Task: estimate the r²SCAN+SOC result for B20 NiSi (P2$_1$3, No. 198).
Answer: DOS near E$_F$ (about ±0.2 eV) 0.311 states/eV per atom

Task: estimate the LDA result for SbSeI (P63mc).
Answer: electron band mass 0.87 m_e

Task: estimate the PET-OMAD-S (machine-learned potential) result for Cu$_2$InPd (P4/mmm, No. 123).
Answer: G$_H$ 44.75 GPa, E$_{VRH}$ 120.9 GPa, elastic tensor component C$_{11}$ 176.2 GPa, elastic tensor component C$_{12}$ 123.3 GPa, elastic tensor component C$_{13}$ 115.7 GPa and elastic tensor component C$_{33}$ 157.9 GPa

Q: What does HSE12s give for Fe2CoPd3 (P2/m)?
A: The DOS near E$_F$ (about ±0.2 eV) is 0.262 states/eV per atom, the spin polarization near the Fermi level is -29.97 % and the largest local magnetic moment (spin contribution) is 3.682 Bohr magnetons.

Q: What does r2SCAN give for Mg$_5$O$_6$Zn (R32, No. 155) (-0.5% (0001) biaxial strain)?
A: The ε$_⊥$ (normal to the (0001) plane) is 0.361 %.

Task: estimate the PBEsol result for Pd2AgAl (P4/mmm).
Answer: elastic tensor component C$_{13}$ 140.2 GPa, elastic tensor component C$_{33}$ 190.9 GPa, elastic tensor component C$_{44}$ 81.63 GPa, ν (Hill average) 0.343, polycrystalline P-wave velocity 4.875 km/s and S-wave velocity of the polycrystalline material 2.384 km/s

Task: estimate the LDA result for W2Rh2CuAl3 (P4mm).
Answer: DOS near E$_F$ (about ±0.2 eV) 0.507 states/eV per atom

Q: What does HSE06 give for HfV2Mo3 (Cmmm)?
A: The theoretical band gap is 0.00 eV.

Q: What does r2SCAN give for MnIr3 (P4/mmm) (+1.5% biaxial strain in the (110) plane) (remark: not the ground state)?
A: The magnetization M is 0.00 Bohr magnetons per atom.

Q: What does PBEsol give for MgO$_3$V (Cmcm, No. 63) (+1.6% (100) biaxial strain)?
A: The lowest q = 0 optical phonon frequency ν$_{opt}$ (minus sign if imaginary) is 101.2 1/cm.

Task: estimate the r2SCAN result for AgPt (Fddd, No. 70).
Answer: unit-cell parameter a 5.783 Å, lattice parameter b 5.760 Å, unit cell dimension c 7.753 Å, density ρ 15.58 g cm⁻³, nearest-neighbor distance averaged over all atoms 2.814 Å and average distance d$_{avg}$ from Pt to the 12 nearest atoms 2.838 Å

Q: What does r2SCAN give for Y2AsTe (R3m)?
A: The volume per atom is 27.2 Å3/atom.